Calculated properties

1. w-ZnO with 12.5% Y and 6.25% compensating vacancies on the cation sublattice, single-domain, fully relaxed Zn39Y6O48 supercell, one special quasi-random structure: DFT-LDA (remark: not checked against measurements) piezoelectric constant e33 1.54 C/m², piezoelectric constant e31 -0.35 C/m², piezoelectric constant e15 -0.43 C/m², piezoelectric constant e31,f of a clamped film -1.09 C/m²
2. polar Pca2₁ HfO2 with cation-site fractions of 3.12% Ca and 3.12% W, fully relaxed (zero stress), one Hf30CaWO64 SQS realization, single ferroelectric domain, Voigt axes 1 ∥ long lattice vector and 3 ∥ P counted from fluorite: HSE (remark: not checked against measurements) piezoelectric constant e33 -1.41 C/m², piezoelectric constant e31 -2.42 C/m², piezoelectric constant e32 -1.54 C/m², piezoelectric constant e15 -0.39 C/m², piezoelectric constant e24 0.53 C/m²
3. polar Pca2₁ ZrO2 with cation-site fractions of 12.5% Sc and 6.25% Mo, fully relaxed (zero stress), one Zr26Sc4Mo2O64 SQS realization, single ferroelectric domain, Voigt axes 1 ∥ long lattice vector and 3 ∥ P counted from fluorite: DFT-LDA (remark: not checked against measurements) piezoelectric constant e33 -2.00 C/m², piezoelectric constant e31 -1.83 C/m², piezoelectric constant e32 -2.00 C/m², piezoelectric constant e15 -0.33 C/m², piezoelectric constant e24 0.77 C/m²
4. Ba-doped polar orthorhombic Hf0.75Zr0.25O2 (Pca2₁) with Ba on 6.25% of cation sites and charge-compensating vacancies on 3.12% of O sites, fully relaxed (zero stress), one Hf23Zr7Ba2O62 SQS realization, single ferroelectric domain, Voigt axes 1 ∥ long lattice vector and 3 ∥ P counted from fluorite: r²SCAN (remark: not checked against measurements) piezoelectric constant e33 -1.38 C/m², piezoelectric constant e31 -1.79 C/m², piezoelectric constant e32 -1.87 C/m², piezoelectric constant e15 -0.40 C/m², piezoelectric constant e24 0.46 C/m²
5. polar orthorhombic (Pca21) Hf0.5Zr0.5O2 with Ba on 6.25% of the cation sites and W on 6.25% of the cation sites, stress-free, one quasi-random Hf14Zr14Ba2W2O64 cell, single domain, axis 1 the long one and 3 along the polarization as counted from fluorite: r²SCAN (remark: not checked against measurements) piezoelectric constant e33 -2.25 C/m², piezoelectric constant e31 -3.55 C/m², piezoelectric constant e32 -2.33 C/m², piezoelectric constant e15 -0.59 C/m², piezoelectric constant e24 0.65 C/m²
6. polar Pca2₁ HfO2 with cation-site fractions of 6.25% Ba and 12.5% Ta, fully relaxed (zero stress), one Hf26Ta4Ba2O64 SQS realization, single ferroelectric domain, Voigt axes 1 ∥ long lattice vector and 3 ∥ P counted from fluorite: r²SCAN (remark: not checked against measurements) piezoelectric constant e33 -1.57 C/m², piezoelectric constant e31 -2.82 C/m², piezoelectric constant e32 -2.17 C/m², piezoelectric constant e15 -0.47 C/m², piezoelectric constant e24 0.45 C/m²
7. polar Pca2₁ HfO2 with cation-site Y and anion-site H fractions of 6.25% and 3.12% respectively, fully relaxed (zero stress), one Hf30Y2O62H2 SQS realization, single ferroelectric domain, Voigt axes 1 ∥ long lattice vector and 3 ∥ P counted from fluorite: HSE (remark: not checked against measurements) piezoelectric constant e33 -1.21 C/m², piezoelectric constant e31 -1.69 C/m², piezoelectric constant e32 -1.35 C/m², piezoelectric constant e15 -0.27 C/m², piezoelectric constant e24 0.49 C/m²
8. carbon-doped polar orthorhombic Hf0.5Zr0.5O2 (space group Pca2_1), C on 3.12% of anion sites, compensating V_O on 3.12% of O sites, fully relaxed (zero stress), one Hf16Zr16C2O60 SQS realization, single ferroelectric domain, Voigt axes 1 ∥ long lattice vector and 3 ∥ P counted from fluorite: r²SCAN (remark: not checked against measurements) piezoelectric constant e33 -0.70 C/m², piezoelectric constant e31 -1.16 C/m², piezoelectric constant e32 -1.13 C/m², piezoelectric constant e15 -0.09 C/m², piezoelectric constant e24 0.83 C/m²